Calculated properties

Rb2KBiBr6 (I4/m) by r2SCAN+rVV10 → magnetic moment 0.00 μB per atom
LiMgH2(BH4) (P-42m) by DFT (r2SCAN) → magnetic moment 0.00 μB per atom
K2TaWO6 (Fm-3m) by DFT-PBE → formation energy -2.38 eV per atom
Ra(PF6)2 (P-1) by r2SCAN+rVV10 → density 4.33 g/cm³, energy above competing phases -97 meV/atom, cohesive energy 4.47 eV/atom
Ag2PdF6 (P-31m) by DFT (r2SCAN) → formation energy -1.44 eV per atom
U4HfN5 (I4/mmm) by DFT (r2SCAN) → volume 14.0 Å³ per atom
CsCr5Te2Se6 (C2/m) by DFT-PBE → volume 24.2 Å³ per atom
MgRhB (P-62m) by DFT-PBE → volume 12.1 Å³ per atom
silver nitrate (I-4) by r2SCAN+rVV10 → density 4.55 g/cm³, energy above competing phases 36 meV/atom, cohesive energy 3.61 eV/atom; vs measured: AgNO3 (orthorhombic, Pbca): density = 4.35 g/cm³
OsO2F (C2) by r2SCAN+rVV10 → magnetic moment 0.00 μB per atom
cubic distrontium silicide (Fm-3m) by r2SCAN+rVV10 → density 3.08 g/cm³, energy above competing phases 19 meV/atom, cohesive energy 3.36 eV/atom
Ni3O4 (C2/m) by r2SCAN+U → states at Fermi level 0.095 per eV per atom
Ti5As6 (P-31m) by derived from the RPA on formation and cohesion (on PBEsol's orbitals) → formation energy of a compound per As atom by the RPA -1.51 eV
Li2NiCoO4 (Imma) by DFT (r2SCAN) → density 5.01 g/cm³, cohesive energy 4.64 eV/atom, states at Fermi level 0.072 per eV per atom
tin monophosphide (P63/mmc), compare: mixture by DFT (LDA) → calculated band gap in LDA 0.00 eV
Cu2MnI4 (I-42m) by r2SCAN+U+rVV10 → volume 31.3 Å³ per atom